Computed values

| crystal | system | method | remark | result |
|---|---|---|---|---|
| pristine (-111) facet of m-HfO2 | one impact of a neutral 15 eV Ar atom, incident along the normal, aimed at a point 0.1 Å from the highest Hf atom, on a line that passes 1.69 Å from O at the top and 0.10 Å from Hf 0.9 Å below the top, slab at 0 K, depths below the host's highest atom, negative above it | r²SCAN molecular dynamics | one trajectory, not a mean | projectile KE after 1.3 fs 15.02 eV; projectile KE after 8.9 fs 15.04 eV; projectile KE after 16.6 fs 14.96 eV; projectile KE after 24.3 fs 14.10 eV; projectile KE after 32.7 fs 7.45 eV; projectile KE after 38.4 fs 0.34 eV |
| substitutional Cl at a lattice site 0.7 Å below the stepped Mo(321) surface | Cl relaxes off the site | RPBE on rescaled rev-vdW-DF2 geometries | the same calculation in rev-vdW-DF2 missed its lab check on pure metals; run without spin, though it may be magnetic; metastable, as the impurity lies lower away from the site | E_f(Cl_Mo) vs. HCl(g) − 0.5 H2(g) and solid Mo -0.36 eV; ΔE_seg (this site minus the equivalent site at 4.0 Å depth) -4.72 eV |
| gaseous TiCl3(NC4H8) | name: trichloro(pyrrolidino)titanium | ωB97X-D3(BJ) | - | length of the shortest bond between central Ti and ligand Cl 2.188 Å; longest center-to-ligand Ti–Cl distance 2.206 Å; Ti–N distance 1.805 Å; smallest Cl–Ti–Cl bond angle 110 degrees; widest angle at titanium between two Ti–Cl bonds 115 degrees; θ(Cl–Ti–N) 106 degrees |
| gas-phase dissociative ionization e⁻ + GaH2(NHMe) → GaH2⁺ + NHMe + 2 e⁻ | - | B2GP-PLYP-D3(BJ)//ωB97X-D3(BJ) | not checked against measurements | thermochemical threshold at 0 K 10.69 eV |